Simulation summary

P6/mmm LaZn₅(0001)/Fm3̄m NaCl(100) interface
functional: r2SCAN+rVV10
shortest distance across: 3.05 Å
interface dipole: 1.04 eV

R3m Ga₃PO₇(112̄0) on top of Pna2₁ MgSiN₂(120)
functional: r2SCAN+rVV10 with HSE06 band edges
valence offset (film less substrate): -1.65 eV
conduction offset (film less substrate): -1.77 eV

Fe(110)–TiO₂(110) (rutile type) interface
functional: r2SCAN+rVV10
spacing: 1.37 Å

Pbcn CaB2O4(001) on Immm CsS(101)
functional: r2SCAN+rVV10
work of separation: 0.174 J/m²
shortest distance across: 3.09 Å
interface dipole: 0.633 eV

P2₁/c Ba₂Bi₂O₅(101̄) on top of P6₃/mmc BN(0001)
functional: r2SCAN+rVV10 with HSE06 band edges
valence offset (film less substrate): 1.91 eV
conduction offset (film less substrate): -0.882 eV

MnFeCoPt(331) surface [No. 216]
functional: r2SCAN meta-GGA
surface energy: 2.1 J/m²

Fm3̄m Ag(100)/Fm3̄m BaS(100) interface
functional: r2SCAN+rVV10
shortest distance across: 2.82 Å
interface dipole: 1.72 eV

MnFe4CoRh2 [P4mm]
functional: r2SCAN meta-GGA
strain at the best match to InP(001) that keeps its symmetry: 0.7 %
smallest cell that fits InP(001) within 2%: 17 Å²
strain at the best simple match to InP(001) that keeps its symmetry: 0.7 %
strain at the best simple match to InP(001): 0.7 %

P6₃/mmc Tm(101̄0)/F4̄3m ZnS(110) interface, fit 2
functional: r2SCAN+rVV10
shortest distance across: 2.54 Å
interface dipole: -0.946 eV

InAsP (P fraction 0.8125)/In₀.₅Al₀.₅As₀.₅P₀.₅ interface (substrate: In₀.₅Al₀.₅As₀.₅P₀.₅(001))
functional: HSE06 + SOC
electron barrier from the first layer into the second: 0.568 eV
hole barrier from the first layer into the second: 0.226 eV
calculated first layer's gap: 1.19 eV
calculated second layer's gap: 1.98 eV

Fm3̄m LiCl(100) on top of P4₂/nmc ZrO₂(001), fit 2
functional: r2SCAN+rVV10 with HSE06 band edges
valence offset (film less substrate): 0.861 eV
conduction offset (film less substrate): 3.06 eV

R3̄ MgTiO₃(101̄4)/Pm3̄m BaZrO₃(110) interface
functional: r2SCAN+rVV10
work of separation: 1.39 J/m²
shortest distance across: 1.78 Å
interface dipole: 0.820 eV

bilayer with WSSe on top of PtSe₂
functional: r2SCAN+rVV10
binding energy: 16.2 meV/Å²
spacing: 3.52 Å
interface dipole: -0.104 eV

1T-TaS₂/PtTe₂ monolayer junction
functional: r2SCAN+rVV10 with HSE06 band edges
remark: this method failed a lab check: a barrier's change between two contacts, against spectra
electron barrier: 0.851 eV
hole barrier: -0.200 eV

MgSe/GaAs interface (substrate: In₀.₃₁₂₅Ga₀.₆₈₇₅As(110))
functional: HSE06 + SOC
hole barrier from the first layer into the second: -1.89 eV
calculated first layer's gap: 3.50 eV
calculated second layer's gap: 0.852 eV

InAlAs (In fraction 0.5625)/GaAsSb (Sb fraction 0.5) interface (substrate: InP(001))
functional: HSE06 + SOC
electron barrier from the first layer into the second: 0.0621 eV
hole barrier from the first layer into the second: -0.614 eV
calculated first layer's gap: 1.29 eV
calculated second layer's gap: 0.741 eV

Fm3̄m Au(111)/I4̄ ZnAl₂Se₄(001) interface
functional: r2SCAN+rVV10
remark: this method failed a lab check: work of separation
work of separation: 0.862 J/m²

Pm3̄m KZnF₃(100)/F4̄3m CuI(110) interface
functional: r2SCAN+rVV10
work of separation: 0.284 J/m²
shortest distance across: 2.11 Å
interface dipole: 0.152 eV

Na₇CuTa₄Sb₄O₂₄ [No. 81]
functional: HSE06 hybrid DFT
calculated least direct gap: 1.99 eV
calculated band gap with spin-orbit coupling: 1.92 eV

F-43m CuI(111)B on I222 Ag2BaSnS4(100), fit 2
functional: r2SCAN+rVV10
work of separation: 0.277 J/m²
shortest distance across: 2.15 Å
interface dipole: 0.618 eV

I4/mcm Ta₂Si(101)/Pmc2₁ AlGaN₂(010) [wurtzite (10-10)] interface, fit 2
functional: r2SCAN+rVV10
shortest distance across: 1.86 Å
interface dipole: -0.237 eV

monolayer arsenene on VS2
functional: r2SCAN+rVV10 with HSE06 band edges
remark: this method failed a lab check: a barrier's change between two contacts, against spectra
electron barrier: 1.57 eV
hole barrier: 0.535 eV

AlMo/amorphous Al₂O₃ stack
functional: r2SCAN meta-GGA
remark: a learned potential made the glass
work function of the parted electrode: 4.20 eV
unrelaxed work of separation: 1.60 J/m²

Zr₉O₁₀ [No. 62]
functional: r2SCAN meta-GGA
volume: 13 Å³ per atom

Cmmm BiTi₈O₇(010)/Pnma BaCl₂(001) interface
functional: r2SCAN+rVV10
shortest distance across: 2.64 Å
interface dipole: 0.359 eV

Fm3̄m Ac(111)/Fm3̄m SrF₂(111) interface
functional: r2SCAN+rVV10
shortest distance across: 2.65 Å
interface dipole: 1.47 eV

Fm3̄m BaF₂(111)/P6₃mc MgTe(101̄0) interface
functional: r2SCAN+rVV10
work of separation: 0.828 J/m²
shortest distance across: 1.90 Å
interface dipole: -1.31 eV

Fm3̄m AgCl(110)/P2₁/c LaTaO₄(100) interface
functional: r2SCAN+rVV10
work of separation: 0.987 J/m²
shortest distance across: 2.26 Å
interface dipole: 1.26 eV

Hf(0001)–scheelite-structured LiYF₄(101) interface
functional: r2SCAN+rVV10
remark: this method failed a lab check: a work of adhesion's change between two substrates
work of separation: 0.820 J/m²
work of adhesion (at most twice the metal's surface energy): 0.820 J/m²
contact angle: 128 degrees

Ca3ZnZr2Ti2O12 [P42]
functional: r2SCAN meta-GGA
formation energy: -3.3 eV per atom

Fm-3m NaCl(100) on Fm-3m LiH(100)
functional: r2SCAN+rVV10 with HSE06 band edges
valence offset (film less substrate): -2.44 eV
conduction offset (film less substrate): 0.282 eV

Al0.625Ga0.375P0.375Sb0.625/InP on InP(001)
functional: HSE06 + SOC
electron barrier from the first layer into the second: -0.557 eV
hole barrier from the first layer into the second: 0.573 eV
calculated first layer's gap: 1.37 eV
calculated second layer's gap: 1.38 eV